First-principles data

crystal  symmetry  system  theory  result  observed
CoHfSi2W  I-4m2, no. 119  biaxially strained by +3% in the (001) plane  DFT-PBEsol  N(E) within ~0.2 eV of E_F 1.006 states/eV per atom; spin polarization near E_F -28.42 %; maximum site-projected spin moment 0.438 Bohr magnetons; strain-induced change in total energy 15.24 meV atom⁻¹; average in-plane stress (tensile positive) 4.861 GPa  -
FeS  F-43m, no. 216  -  DFT-PBE  N(E) within ~0.2 eV of E_F 0.778 states/eV per atom; Fermi-surface average of v_F 4.250 10⁵ m/s; spin polarization near E_F 24.46 %; maximum site-projected spin moment 0.529 Bohr magnetons; relative energy vs. the P63/mmc polymorph -45.25 meV atom⁻¹  FeS (hexagonal): ordered moment 4 μB (for Fe, neutron diffraction)
Cr3Ge  Pm-3n  -  AM05  N(E) within ~0.2 eV of E_F 0.740 states/eV per atom  -
AuVZn2  P4/mmm, no. 123  -  DFT-PBE  N(E) within ~0.2 eV of E_F 0.599 states/eV per atom; Fermi-surface average of v_F 3.947 10⁵ m/s  -
As2Ru2Sr  I4/mmm, no. 139  -1% strain applied along the [100] axis  DFT (LDA)  N(E) within ~0.2 eV of E_F 0.340 states/eV per atom; strain-induced change in total energy 1.069 meV atom⁻¹; uniaxial tensile stress (negative in compression) -1.472 GPa  -
AgAuSn3  C2, no. 5  [001]–[010] shear strain: +3.6%  PBE+D3(BJ)  N(E) within ~0.2 eV of E_F 0.372 states/eV per atom  -
NiAs-type CrSb  -  pressurized to 10 GPa  DFT-r2SCAN  N(E) within ~0.2 eV of E_F 0.421 states/eV per atom; spin polarization near E_F 55.01 %; maximum site-projected spin moment 3.054 Bohr magnetons  CrSb (B8_1 (NiAs type), P63/mmc) at ambient pressure: ordered moment 2.7 μB (for Cr, given as 2S, below Neel point, neutron diffraction)
NiPtRu2  P2/m, no. 10  fixed Fe2PtNi cell  DFT-PBEsol  N(E) within ~0.2 eV of E_F 1.383 states/eV per atom; Fermi-surface average of v_F 3.288 10⁵ m/s; maximum site-projected spin moment 0.000 Bohr magnetons  -